Calculated properties

crystal  system  method  remark  core-level Ga 2p binding-energy shift (relative to its element's mean in the defect-free film) [eV]
amorphous Ga-Zn mixed oxide with a molar Ga-to-Zn ratio of 5:1  Ga atom (neighbours O at 1.81, 1.85 and 1.85 Å; H at 1.62 Å; nearest metal Ga at 3.09 Å; 1.62 Å from the defect) at an O vacancy holding two H (charge 0; as two H on metals; the missing O was bonded to 3 Ga; nearest metals Ga at 1.8 Å, Ga at 2.1 Å, Ga at 2.2 Å, Ga at 3.1 Å and Zn at 3.4 Å)  LAK ΔSCF on r²SCAN geometries  not checked against measurements; a learned potential made the glass  -0.22